DFT results

Formula & Space group & Case & Functional & Remark & Result \\
\hline
(001) Pd2 Ti1 surface & I4/mmm, #139 & 12.9 Å slab & HISS & - & D(E) averaged from about 0.2 eV below to about 0.2 eV above E_F 0.634 states/eV per atom \\
(010) Pd2 Sn3 Sr3 surface & C2/m, #12 & 7.0 Å slab & HSE12s & - & D(E) averaged from about 0.2 eV below to about 0.2 eV above E_F 0.517 states/eV per atom \\
NbNi2Te2Se & P21/m & sheet, 1 layer & r2SCAN+rVV10 & - & D(E) averaged from about 0.2 eV below to about 0.2 eV above E_F 0.414 states/eV per atom \\
Ba1 O6 Pd1 Sb1 & P312, #149 & - & PBEsol & - & D(E) averaged from about 0.2 eV below to about 0.2 eV above E_F 0.847 states/eV per atom; VRH shear modulus G 34.98 GPa; Hill-averaged Young's modulus 93.20 GPa; C11 177.7 GPa; C12 96.72 GPa; C13 56.67 GPa \\
Ir8Rh & I4/mmm & (100) surface, 16.2 Å film & PBEsol & - & D(E) averaged from about 0.2 eV below to about 0.2 eV above E_F 1.179 states/eV per atom \\
(010) In2 Sc3 Te6 surface & C2/m, #12 & 12.3 Å slab & LDA & - & D(E) averaged from about 0.2 eV below to about 0.2 eV above E_F 0.448 states/eV per atom \\
TiTaSn & I4/mmm & (001) surface, 14.6 Å film & r2SCAN+SOC & - & D(E) averaged from about 0.2 eV below to about 0.2 eV above E_F 0.507 states/eV per atom \\
SrLa2Sn2 & P4/mbm & (100) surface, 4.5 Å film & r2SCAN & - & D(E) averaged from about 0.2 eV below to about 0.2 eV above E_F 1.002 states/eV per atom \\
Ni3 Ru1 Y4 & P4/mmm, #123 & - & r2SCAN-L & - & D(E) averaged from about 0.2 eV below to about 0.2 eV above E_F 0.550 states/eV per atom \\
(110) Ag1 Gd2 Zn1 surface & P4/mmm, #123 & 7.6 Å slab & PBEsol & - & D(E) averaged from about 0.2 eV below to about 0.2 eV above E_F 1.399 states/eV per atom; spin polarisation of the electronic states near the Fermi level -21.88 %; highest spin moment of any atom 7.104 μB \\
(100) Ag1 Cu6 surface & Immm, #71 & 3.9 Å slab & r2SCAN & - & D(E) averaged from about 0.2 eV below to about 0.2 eV above E_F 0.301 states/eV per atom \\
Mg2In7 & P-31m & - & r2SCAN & doubtful: the k-mesh, or the interpolation on it, may be too coarse & D(E) averaged from about 0.2 eV below to about 0.2 eV above E_F 0.264 states/eV per atom \\
(100) Ba1 P1 Pd1 surface & I4₁md, #109 & 10.9 Å slab & r2SCAN & - & D(E) averaged from about 0.2 eV below to about 0.2 eV above E_F 0.644 states/eV per atom \\
(101) B2 Ba1 Rh2 surface & I4/mmm, #139 & 3.7 Å slab & HSE06 & doubtful & D(E) averaged from about 0.2 eV below to about 0.2 eV above E_F 0.503 states/eV per atom \\
(112̄0) C3 O1 Ti4 surface & R3̄m, #166 & 6.1 Å slab & r2SCAN & - & D(E) averaged from about 0.2 eV below to about 0.2 eV above E_F 0.549 states/eV per atom \\
alpha-Sr2VO4 & I4/mmm & (100) surface, 5.7 Å film & HSE06 & - & D(E) averaged from about 0.2 eV below to about 0.2 eV above E_F 0.056 states/eV per atom; spin polarisation of the electronic states near the Fermi level 100 %; highest spin moment of any atom 1.261 μB \\
As2 Hf1 Mg1 & R3m, #160 & - & HSE06 & - & D(E) averaged from about 0.2 eV below to about 0.2 eV above E_F 0.162 states/eV per atom; ⟨v_F⟩ 6.127 10⁵ m/s \\
S6 Sn1 Ta1 Ti1 & Cm, #8 & - & r2SCAN+rVV10+SOC & - & D(E) averaged from about 0.2 eV below to about 0.2 eV above E_F 0.290 states/eV per atom \\
(100) Co1 Ge2 Ir1 La1 surface & I4̄m2, #119 & 8.2 Å slab & HSE06 & - & D(E) averaged from about 0.2 eV below to about 0.2 eV above E_F 0.290 states/eV per atom \\
Ba3Sr2Ca & Cmmm & - & r2SCAN & - & D(E) averaged from about 0.2 eV below to about 0.2 eV above E_F 1.373 states/eV per atom \\
(101) Ca1 Ni4 Sn2 surface & I4/mcm, #140 & 13.6 Å slab & r2SCAN+rVV10+SOC & - & D(E) averaged from about 0.2 eV below to about 0.2 eV above E_F 0.630 states/eV per atom \\
Au3 Cu1 & - & (0001) slab, t_film ≈ 12 Å, surface ∥ parent {0001}_hex & vdW-DF3-opt2 & doubtful & D(E) averaged from about 0.2 eV below to about 0.2 eV above E_F 0.322 states/eV per atom \\
IrPt & R-3m & - & optB88-vdW & - & D(E) averaged from about 0.2 eV below to about 0.2 eV above E_F 1.284 states/eV per atom; ⟨v_F⟩ 4.504 10⁵ m/s \\
(112̄0) ordered ZrSb₀.₅As₀.₂₅P₀.₂₅ surface & P3̄m1, #164 & 5.7 Å slab & SOGGA & - & D(E) averaged from about 0.2 eV below to about 0.2 eV above E_F 0.402 states/eV per atom \\
(010) La1 Rh1 Si2 surface & P2₁/m, #11 & 8.2 Å slab & r2SCAN+SOC & - & D(E) averaged from about 0.2 eV below to about 0.2 eV above E_F 0.561 states/eV per atom \\
(0001) Ca1 Cu3 Mg3 surface & P6₃/m, #176 & 6.3 Å slab & HSE06 & - & D(E) averaged from about 0.2 eV below to about 0.2 eV above E_F 0.443 states/eV per atom \\
(110) Fe1 Mn2 Sn1 surface & F4̄3m, #216 & 6.3 Å slab & r2SCAN+rVV10 & - & D(E) averaged from about 0.2 eV below to about 0.2 eV above E_F 0.535 states/eV per atom; spin polarisation of the electronic states near the Fermi level -17.02 %; highest spin moment of any atom 4.060 μB \\
(001) Ca1 In2 Ir1 surface & Cmcm, #63 & 8.0 Å slab & GAM & - & D(E) averaged from about 0.2 eV below to about 0.2 eV above E_F 0.495 states/eV per atom \\
CoB (cobalt monoboride) & I4₁/amd, #141 & (110) surface, 5.2 Å slab & PBEsol & - & D(E) averaged from about 0.2 eV below to about 0.2 eV above E_F 0.698 states/eV per atom \\
Ni1 Pt1 Sb4 & P2/m, #10 & - & r2SCAN-L & - & D(E) averaged from about 0.2 eV below to about 0.2 eV above E_F 0.355 states/eV per atom \\
ordered Hf₀.₅Zr₁.₅S₃ & C2/m, #12 & - & PBEsol & - & D(E) averaged from about 0.2 eV below to about 0.2 eV above E_F 0.430 states/eV per atom; VRH shear modulus G 53.48 GPa; Hill-averaged Young's modulus 133.2 GPa; Poisson's ratio (Voigt–Reuss–Hill average) 0.245; longitudinal sound velocity v_l (polycrystalline) 5.365 km s⁻¹; speed of sound (shear waves, polycrystal) 3.119 km s⁻¹ \\
Al3 Pt2 Sr2 & C2/m, #12 & - & r2SCAN+SOC & - & D(E) averaged from about 0.2 eV below to about 0.2 eV above E_F 0.379 states/eV per atom \\